Calculated properties

formula, symmetry, method, site magnetic moment (max.) [Bohr magnetons], μ_0M [T], absolute value of the spin polarization at E_F [%], magnetic energy difference ΔE = E_other − E_FM (lowest-energy other order) [meV per magnetic atom]
CoVTe2, "P-3m1, #164", DFT (r2SCAN), 2.40, 0.57, 92, 11
Fe3CoN, "Pm-3m, #221", DFT (r2SCAN), 2.54, 2.16, 83, 94